Simulation summary

## Ga12 O19 Sr1 [P6₃mc, No. 186]
HSE06 results
formation enthalpy: -2.03 eV/atom

## Nd1 Ni1 Sc1 [Pnma, No. 62]
BEEF-vdW results
formation enthalpy: -0.29 eV/atom

## BiRu3O9 [R-3]
HSE06+D3 results
formation enthalpy: -0.87 eV/atom

## Al2 Ga1 S6 Sc1 [R3m, No. 160]
HSE06+D3 results
formation enthalpy: -1.35 eV/atom

## Bi1 Cs1 Li2 [R3̄m, No. 166]
r²SCAN+rVV10 results
formation enthalpy: -0.61 eV/atom

## Ba3 O1 Si1 [Pnma, No. 62]
r²SCAN+rVV10 results
formation enthalpy: -1.33 eV/atom

## SnAs [P63/mmc]
r²SCAN+rVV10 results
formation enthalpy: -0.06 eV/atom

## pyrochlore iridate Nd₂Ir₂O₇
r²SCANh results
formation enthalpy: -2.20 eV/atom

## Br1 C3 S1 Sc4 Ta1 [R3m, No. 160]
r2SCAN results
formation enthalpy: -1.25 eV/atom

## Cs1 S1 Se1 [P1̄, No. 2]
LDA results
formation enthalpy: -0.71 eV/atom

## Bi1 O2 [C2/c, No. 15]
r²SCAN+D4 results
formation enthalpy: -1.16 eV/atom

## C12 Sn2 Ta13 [P3̄m1, No. 164]
r2SCAN results
formation enthalpy: -0.61 eV/atom

## As10 H8 La12 N4 [P1, No. 1]
r²SCAN+D4 results
formation enthalpy: -1.34 eV/atom

## Ca1 Li4 Mg4 [I4/mmm, No. 139]
r2SCAN results
formation enthalpy: -0.02 eV/atom

## Ni3Hg2Ga2 [I4/mmm]
r2SCAN results
formation enthalpy: -0.13 eV/atom

## Sb4 Sr11 Te5 [Cc, No. 9]
r²SCANh results
formation enthalpy: -1.65 eV/atom